We ran PBEsol at r2SCAN's lattice on S on Si's site next to interstitial N in diamond cubic Si (Fd-3m) (charge +1, Cs symmetry, local vibrational mode: the 3rd highest of 3, mostly of atoms other than the defect's N and S) and found that its harmonic vibrational frequency (64-site supercell, single k-point) is 580 cm-1.